Simulation summary

Task: estimate the r²SCAN+U shifted to the HSE06 gap result for Rb2Ni(SO4)2·6H2O [P21/c].
Answer: refractive index at 589 nm for light polarized almost perpendicular to the bc plane 1.51, b-axis refractive index at 589 nm 1.52 and index of refraction at 589 nm for light polarized 4° from the c-axis 1.52
Experiment gives it a refractive index of 1.4895 (Tutton's salt, at 589 nm, least principal value).

Task: estimate the r²SCAN shifted to the HSE06 gap result for Li4PbGeO6 [C2].
Answer: index of refraction at 589 nm almost perpendicular to the ab-plane 1.89, principal refractive index at 589 nm (4° from a) 1.99 and b-axis refractive index at 589 nm 2.00

Q: What does r²SCAN shifted to the HSE06 gap give for K3Cr4O12(PO4) [Cc]?
A: The index of refraction at 589 nm for light polarized 28° from the c-axis is 1.79, the principal refractive index at 589 nm (44° from a) is 1.94 and the b-axis refractive index at 589 nm is 1.95.

Task: estimate the r²SCAN+rVV10 shifted to the HSE06 gap result for monoclinic RbBeInCl4 [P21/m, #11].
Answer: refractive index at 589 nm for light polarized almost perpendicular to the bc plane 1.84, index of refraction at 589 nm for light polarized 3° from the c-axis 1.86 and b-axis refractive index at 589 nm 1.87

Task: estimate the r²SCAN+rVV10 shifted to the HSE06 gap result for monoclinic Sr2YPaAs4 [P2/m, #10].
Answer: index of refraction at 589 nm for light polarized 33° from the c-axis 3.11, b-axis refractive index at 589 nm 3.96 and principal refractive index at 589 nm (14° from a) 3.96

Q: What does r²SCAN+rVV10 shifted to the HSE06 gap give for C14H14Cl2N2O4Zn [C2/c]?
A: The index of refraction at 589 nm for light polarized 20° from the c-axis is 1.74, the b-axis refractive index at 589 nm is 1.74 and the principal refractive index at 589 nm (12° from a) is 1.89.

Q: What does r²SCAN+rVV10 shifted to the HSE06 gap give for trigonal BaMg2P2 [P-3m1, #164]?
A: The index of refraction at 589 nm for light polarized perpendicular to the c-axis is 3.01 and the refractive index n_c at 589 nm is 3.08.

Q: What does r²SCAN+rVV10 shifted to the HSE06 gap give for monoclinic NiN2Se2 [C2/m, #12]?
A: The n (E ∥ a, λ = 589 nm) is 2.42, the b-axis refractive index at 589 nm is 2.40 and the n(589 nm, E ⊥ ab) is 3.02.

Task: estimate the r²SCAN+rVV10 shifted to the HSE06 gap result for Cs4PrAc3S8 [R-3m].
Answer: index of refraction at 589 nm for light polarized perpendicular to the c-axis 2.21 and refractive index n_c at 589 nm 2.13

Q: What does r²SCAN shifted to the HSE06 gap give for orthorhombic Sr2MgWN4 [Pmmn, #59]?
A: The n (E ∥ a, λ = 589 nm) is 2.34, the b-axis refractive index at 589 nm is 2.40 and the refractive index n_c at 589 nm is 2.35.

Task: estimate the r²SCAN+rVV10 shifted to the HSE06 gap result for orthorhombic LiAuThTe3 [Cmcm, #63].
Answer: n (E ∥ a, λ = 589 nm) 4.33, b-axis refractive index at 589 nm 3.65 and refractive index n_c at 589 nm 3.91

Task: estimate the r²SCAN shifted to the HSE06 gap result for monoclinic K3SiH7 [C2/m, #12].
Answer: principal refractive index at 589 nm (22° from a) 1.72, b-axis refractive index at 589 nm 1.72 and index of refraction at 589 nm for light polarized 19° from the c-axis 1.73

Q: What does r²SCAN+U shifted to the HSE06 gap give for tetragonal MgMnSi4O10 [P4/ncc, #130]?
A: The index of refraction at 589 nm for light polarized perpendicular to the c-axis is 1.61 and the refractive index n_c at 589 nm is 1.60.

Task: estimate the r²SCAN shifted to the HSE06 gap result for GaN.
Answer: index of refraction at 589 nm for light polarized perpendicular to the c-axis 2.28 and refractive index n_c at 589 nm 2.31
Experiment gives it a refractive index of 2.3 (wurtzite, in the basal plane, 298 K, average between LO phonon and gap (n infinity)) and a refractive index of 2.4 (at 589 nm, along c).

Q: What does r²SCAN+rVV10 shifted to the HSE06 gap give for Rb7H5Se [Cmcm]?
A: The n (E ∥ a, λ = 589 nm) is 1.76, the b-axis refractive index at 589 nm is 1.80 and the refractive index n_c at 589 nm is 1.78.

Q: What does r²SCAN shifted to the HSE06 gap give for rhombohedral K3BN2 [R-3c, #167]?
A: The index of refraction at 589 nm for light polarized perpendicular to the c-axis is 1.77 and the refractive index n_c at 589 nm is 1.96.